Computed values

scalar-relativistic ωB97M-V run on Co + Ir system (two neutral atoms in free space), energies in the center-of-mass system, collision at zero impact parameter, lowest state found (remark: not checked against measurements; lacks spin-orbit coupling, which matters here) finished: r_min at 1 eV = 1.754 Å, r_min at 3 eV = 1.668 Å, r_min at 10 eV = 1.498 Å, r_min at 30 eV = 1.298 Å, r_min at 100 eV = 1.066 Å
scalar-relativistic LDA run on N + Tc system (two neutral atoms in free space), energies in the center-of-mass system, collision at zero impact parameter, lowest state found (remark: not checked against measurements) finished: r_min at 1000 eV = 0.4201 Å, r_min at 3000 eV = 0.2733 Å
scalar-relativistic Hartree-Fock run on an isolated pair of neutral Mo and Cs atoms, lowest electronic state found, head-on collision, by centre-of-mass energy (remark: not checked against measurements) finished: r_min at 1000 eV = 0.717 Å, r_min at 3000 eV = 0.514 Å
scalar-relativistic ωB97M-V run on Rb + Zr system (two neutral atoms in free space), energies in the center-of-mass system, collision at zero impact parameter, lowest state found (remark: not checked against measurements) finished: r_min at 1000 eV = 0.639 Å, r_min at 3000 eV = 0.4587 Å
scalar-relativistic Hartree-Fock run on an isolated pair of neutral O and Hf atoms, lowest electronic state found, head-on collision, by centre-of-mass energy (remark: not checked against measurements; lacks spin-orbit coupling, which matters here) finished: r_min at 1 eV = 1.370 Å, r_min at 3 eV = 1.329 Å, r_min at 10 eV = 1.228 Å, r_min at 30 eV = 1.075 Å, r_min at 100 eV = 0.865 Å
scalar-relativistic MP2 run on an isolated pair of neutral Ga and Rb atoms, lowest electronic state found, head-on collision, by centre-of-mass energy (remark: not checked against measurements) finished: r_min at 1000 eV = 0.608 Å, r_min at 3000 eV = 0.4226 Å
scalar-relativistic Hartree-Fock run on an isolated pair of neutral Hf and Bi atoms, lowest electronic state found, head-on collision, by centre-of-mass energy (remark: not checked against measurements) finished: r_min at 300 eV = 1.037 Å, r_min at 1000 eV = 0.784 Å, r_min at 3000 eV = 0.591 Å
scalar-relativistic PBE0 run on isolated neutral F–F atom pair, energies in the center-of-mass system, collision at zero impact parameter, lowest state found (remark: not checked against measurements) finished: r_min at 1000 eV = 0.2802 Å, r_min at 3000 eV = 0.1561 Å
scalar-relativistic CCSD(T) run on Be + Zn system (two neutral atoms in free space), energies in the center-of-mass system, collision at zero impact parameter, lowest state found (remark: not checked against measurements) finished: r_min at 1000 eV = 0.2983 Å, r_min at 3000 eV = 0.1813 Å
scalar-relativistic MP2 run on Ni + Re system (two neutral atoms in free space), energies in the center-of-mass system, collision at zero impact parameter, lowest state found (remark: not checked against measurements; lacks spin-orbit coupling, which matters here; less sure, as one determinant describes the pair poorly) finished: r_min at 100 eV = 1.065 Å
scalar-relativistic ωB97M-V run on an isolated pair of neutral Rb and Hf atoms, lowest electronic state found, head-on collision, by centre-of-mass energy (remark: not checked against measurements) finished: r_min at 300 eV = 0.932 Å, r_min at 1000 eV = 0.685 Å, r_min at 3000 eV = 0.507 Å
scalar-relativistic PBE0 run on Fe + Pt system (two neutral atoms in free space), energies in the center-of-mass system, collision at zero impact parameter, lowest state found (remark: not checked against measurements; lacks spin-orbit coupling, which matters here) finished: r_min at 1 eV = 1.733 Å, r_min at 3 eV = 1.664 Å, r_min at 10 eV = 1.517 Å, r_min at 30 eV = 1.319 Å, r_min at 100 eV = 1.074 Å